Cs3F6Rh (space group R-3, no. 148) was studied in HSE, where its density equals 4.701 g/cm³, its mean distance to the nearest neighbour equals 2.288 Å, its lattice constant a equals 6.870 Å, its lattice constant c equals 15.96 Å and its shortest distance from Rh to another atom equals 1.987 Å.